Computed values

Y₂S₂Se [No. 12] by HSE06 hybrid DFT → density 3.954 g/cm³, average nearest-neighbor distance ⟨dNN⟩ 2.744 Å, unit cell dimension a 6.777 Å, unit cell dimension b 12.38 Å, c-axis length 6.786 Å, conventional-cell β 108.8 deg
NiPbTeO₆ [No. 149] by r2SCAN meta-GGA → density 6.822 g/cm³, average nearest-neighbor distance ⟨dNN⟩ 1.957 Å, unit cell dimension a 5.036 Å, c-axis length 5.424 Å, average nearest-neighbor distance at the 6-coordinate Ni site 1.881 Å
La₂RhCd₄Ge₂ [No. 139] by r2SCAN meta-GGA → density 7.460 g/cm³, average nearest-neighbor distance ⟨dNN⟩ 2.895 Å, unit cell dimension a 4.426 Å, c-axis length 22.17 Å, average nearest-neighbor distance at the 11-coordinate Cd site 3.097 Å
Nb3Cr [P63/mmc] by r2SCAN meta-GGA → density 8.121 g/cm³, average nearest-neighbor distance ⟨dNN⟩ 2.613 Å, unit cell dimension a 5.268 Å, c-axis length 16.88 Å, minimum nearest-neighbour distance for Cr 2.429 Å
Sr₄SnS₅ [No. 87] by HSE06 hybrid DFT → density 3.864 g/cm³, average nearest-neighbor distance ⟨dNN⟩ 2.987 Å, unit cell dimension a 9.499 Å, c-axis length 5.996 Å, average nearest-neighbor distance at the 6-coordinate Sn site 2.986 Å
ordered Sr₀.₅Ca₀.₅TiO₃ [No. 121] by r2SCAN meta-GGA → density 4.567 g/cm³, average nearest-neighbor distance ⟨dNN⟩ 2.069 Å, unit cell dimension a 5.443 Å, c-axis length 7.842 Å, average nearest-neighbor distance at the 6-coordinate Ti site 1.957 Å
SrCuSb2 [P4/nmm] by r2SCAN meta-GGA → density 6.190 g/cm³, average nearest-neighbor distance ⟨dNN⟩ 2.936 Å, unit cell dimension a 4.426 Å, c-axis length 10.81 Å, average nearest-neighbor distance at the 12-coordinate Sr site 3.455 Å
Sn3WN6 [Cmc21] by r2SCAN meta-GGA → density 8.072 g/cm³, average nearest-neighbor distance ⟨dNN⟩ 2.002 Å, unit cell dimension a 8.740 Å, unit cell dimension b 10.48 Å, c-axis length 5.606 Å, average nearest-neighbor distance at the 7-coordinate Sn site 2.409 Å
PbBr2 [R-3m] by r²SCAN+rVV10 → density 5.762 g/cm³, average nearest-neighbor distance ⟨dNN⟩ 3.044 Å, unit cell dimension a 4.419 Å, c-axis length 37.53 Å, average nearest-neighbor distance at the 6-coordinate Pb site 3.045 Å; vs observed: PbBr2 (Pnma): density = 6.66 g/cm³ (given as specific gravity)
Pu2Pt2Pb [P4/mbm] by DFT (PBEsol) → density 16.37 g/cm³, average nearest-neighbor distance ⟨dNN⟩ 2.863 Å, unit cell dimension a 7.709 Å, c-axis length 3.706 Å, average nearest-neighbor distance at the 4-coordinate Pb site 3.035 Å
BaInP [No. 194] by DFT (PBEsol) → density 5.494 g/cm³, average nearest-neighbor distance ⟨dNN⟩ 2.949 Å, unit cell dimension a 4.600 Å, c-axis length 9.340 Å, average nearest-neighbor distance at the 3-coordinate In site 2.656 Å
YGa₂ [No. 63] by r2SCAN meta-GGA → density 5.907 g/cm³, average nearest-neighbor distance ⟨dNN⟩ 2.892 Å, unit cell dimension a 4.532 Å, unit cell dimension b 14.71 Å, c-axis length 3.850 Å, average nearest-neighbor distance at the 12-coordinate Ga site 3.171 Å
C₅H₃BrN₂Se₂ [No. 1], pressurized to 4 GPa by HSE06+D3 → density 3.355 g/cm³, average nearest-neighbor distance ⟨dNN⟩ 1.346 Å, mean radius of the first coordination shell around the selenium site 1.860 Å
CrGeAl₂ [No. 139] by DFT (PBEsol) → density 5.188 g/cm³, average nearest-neighbor distance ⟨dNN⟩ 2.653 Å, unit cell dimension a 3.752 Å, c-axis length 8.122 Å, average nearest-neighbor distance at the 12-coordinate Ge site 2.727 Å
CsSn₄Bi₃ [No. 123] by r2SCAN meta-GGA → density 6.885 g/cm³, average nearest-neighbor distance ⟨dNN⟩ 3.167 Å, unit cell dimension a 5.951 Å, c-axis length 8.410 Å, average nearest-neighbor distance at the 9-coordinate Sn site 3.602 Å
ordered PbHgSe₀.₅Te₀.₇₅S₀.₇₅ [No. 6] by DFT (PBEsol) → density 8.628 g/cm³, average nearest-neighbor distance ⟨dNN⟩ 2.776 Å, unit cell dimension a 7.406 Å, unit cell dimension b 4.183 Å, c-axis length 14.31 Å, conventional-cell β 100.1 deg